* ZrO2 (Pca21), (100) surface, 10.6 Å film: HSE06@PBE ionization energy 8.32 eV
* MnP-type PdSi(010) (Pnma, #62), 5.2-Å-thick slab: GGA-PBE work function 4.56 eV
* AuCuO (Cmme): GGA-PBEsol (remark: doubtful) lattice constant b 7.013 Å
* SrFe2As2(100) (I4/mmm, #139), 7.9-Å-thick slab: r2SCAN meta-GGA computed band gap 0.00 eV
* Pb4SnSe5(11-20) (R-3m, #166), 8.7-Å-thick slab: GGA-PBE ionization energy 4.60 eV
* HfSeTe (Cm, #8): r2SCAN+rVV10 density of states within about 0.4 eV of the Fermi level 0.158 states/eV per atom
* SnGe5 (Imm2), (010) surface, 6.2 Å film, hydrogen-capped: PET-OMat-S (machine-learned potential) surface energy relative to the bulk and H2 molecules 0.252 J/m²
* WMoN2 (P63/mmc), neutral H interstitial, 32-atom cell, from the pure elements: AM05 (remark: doubtful: it includes the strain energy of another functional's geometry) formation energy 1.49 eV
* In2GaAl3N6 (P3m1, #156), P incorporated on the N sublattice (site 4 of 6), 1/18 substitution: r2SCAN meta-GGA substitution energy 2.70 eV
* alpha-Pt2Si, Ga incorporated on the Si sublattice, 1/8 substitution: GGA-PBE (remark: doubtful: it includes the strain energy of another functional's geometry) substitution energy 0.53 eV
* α-cristobalite SiO2 (P4_12_12, #92), neutral O monovacancy, 24-atom host supercell, Si-rich regime: GGA-PBEsol (remark: doubtful: it includes the strain energy of another functional's geometry) formation energy 0.91 eV
* HgZnTe2 (R3m, #160), Au incorporated on the Zn sublattice, 1/7 substitution: GGA-PBEsol substitution energy 1.08 eV
* InGa4P5 (Cm), neutral P vacancy (site 3 of 5), 30-atom cell, from the pure elements: MACE-MPA-0 (machine-learned potential) formation energy 2.83 eV
* AgHF2 (R-3m, #166), neutral Ag monovacancy, 52-atom supercell: r2SCAN meta-GGA computed widest gap near the Fermi level 2.374 eV, computed gap between filled and empty levels 0.000 eV
* InGa3AlAs5 (Imm2, #44): PBEsol+D3(BJ) computed widest gap near the Fermi level 0.610 eV, computed gap between filled and empty levels 0.610 eV
* hcp Cd (P63/mmc), Ag substituting for Cd, 1 in 36: PET-MAD-S 1.6 (machine-learned potential) substitution energy -0.08 eV
* Pb4SnS4Se(100) (I4mm, #107), 8.5-Å-thick slab: GGA-PBEsol (remark: doubtful: it includes the strain energy of another functional's geometry) surface energy 0.33 J/m²
* Hf2V2CN3(010) (C2/m, #12), 6.1-Å-thick slab: GGA-PBEsol work function 3.67 eV
* Ru3RhAl4 (Im-3m, #229): r2SCAN meta-GGA density of states within about 0.4 eV of the Fermi level 0.627 states/eV per atom
* Li2ZrWO6 (R3, #146), Mo incorporated on the W sublattice, 1/4 substitution: GGA-PBEsol lattice constant a 5.164 Å, lattice constant c 13.86 Å, mean distance from the doped site to its 6 nearest neighbours 1.924 Å, change in volume per atom -0.105 %
* Pb3HgSeTe3 (Amm2, #38), neutral Te monovacancy (next to 2 Hg and 4 Pb), supercell size: 32 atoms, reference: pure elements: r2SCAN+rVV10 (remark: doubtful: it includes the strain energy of another functional's geometry) formation energy 1.90 eV
* HfTiO4(001) (P2/c, #13), 7.7-Å-thick slab: HSEsol computed smallest direct gap 3.879 eV
* ZnHfO3 (R3c): GGA-PBE elastic constant C44 74.93 GPa, Poisson's ratio (Hill average) 0.297, longitudinal speed of sound in a polycrystal 5.719 km/s, transverse speed of sound in a polycrystal 3.073 km/s, elastic Debye temperature 448.1 K
* InGa2Al3N6 (P3m1, #156), neutral Al-on-In antisite, supercell size: 48 atoms, reference: pure elements: PET-OMat-S (machine-learned potential) formation energy -3.64 eV
* NbV(100) (Cmmm, #65), 9.6-Å-thick slab: GGA-PBE surface energy 2.25 J/m²
* CdZn5STe5 (P3m1, #156), Al incorporated on the Cd sublattice, 1/4 substitution: SevenNet-0+D3(BJ) (machine-learned potential) substitution energy -0.35 eV
* Hf3TiO8 (C222, #21): GGA-PBEsol energy of mixing from TiO2 and HfO2 in the I41/amd structure 16.02 meV/atom
* LiZrSiP(100) (P4/nmm, #129), 5.3-Å-thick slab: GGA-PBE density of states within about 0.2 eV of the Fermi level 0.718 states/eV per atom
* CaC2-I(110) (I4/mmm, #139), 10.8-Å-thick slab: LAK ionization energy 5.26 eV
* TiCoGe (P31m, #157): GGA-PBE magnetic moment 0.10 μB per atom
* H-LaBO3 (P21/m), (010) surface, 5.1 Å film: GGA-PBE computed smallest direct gap 3.657 eV
* LiOH (P4/nmm, #129), 2D sheet, 1 layer thick: MACE-MPA-0+D3(BJ) (machine-learned potential) formation energy -1.69 eV per atom